DFT results

Formula & Functional & Remark & Minimum adsorbate–surface Al–Rh distance [Å] & Shortest Al(adsorbate)–Al(surface) bond length [Å] & Minimum adsorbate–surface N–Rh distance [Å] & Minimum adsorbate–surface C–Rh distance [Å] & Al-N bond length of the adsorbed species [Å] & C-N bond length of the adsorbed species [Å] \\
\hline
adsorbed AlCp(N(CH3)2)2 on the Al–Rh-terminated (110) surface of RhAl & rev-vdW-DF2 & some starts fell apart, so it may be short-lived & 2.59 & 2.63 & 2.40 & 2.24 & 1.88 & 1.47 \\